Computed values

Q: What does PBEsol give for a (1 0 0) slab of TiMoCu (P4/nmm) (6.2 Å film)?
A: The density of states within about 0.2 eV of the Fermi level is 1.206 states/eV per atom.

Task: estimate the r2SCAN result for a (1 0 0) slab of LaAg2SnGe (I4mm) (6.6 Å film).
Answer: work function 3.8 eV

Task: estimate the r²SCAN+D3(BJ)+SOC result for a (0 1 0) slab of HfNb2Sn (P2_1/m) (7.2 Å film).
Answer: work function 3.9 eV

Task: estimate the LDA result for a neutral Sn-on-Hf antisite in HfSnS2Te2 (P3m1) (24-atom cell, from the pure elements) (remark: doubtful: it includes the strain energy of another functional's geometry).
Answer: formation energy 3.0 eV

Task: estimate the PET-OMAD-S (machine-learned potential) result for Hf4ZrC2N3 (C2/m).
Answer: lowest optical phonon at the zone centre (negative if imaginary) 118.7 cm⁻¹

Q: What does rSCAN give for ordered Rb0.5K1.5SnI6 (P1) (remark: doubtful: it includes the strain energy of another functional's geometry)?
A: The energy of mixing from K2SnI6 and Rb2SnI6 in the P21/c structure is 1.116 meV/atom.

Q: What does HSE06 give for a (10-10) slab of YbNiAl (P-62m) (11.4 Å film) (remark: doubtful: it includes the strain energy of another functional's geometry)?
A: The surface energy is 1.1 J/m2.

Task: estimate the r²SCAN+rVV10 result for a sheet of Sr2SnI6 (C2/m) (1 layer) (remark: doubtful: it includes the strain energy of another functional's geometry).
Answer: formation energy -1.7 eV/atom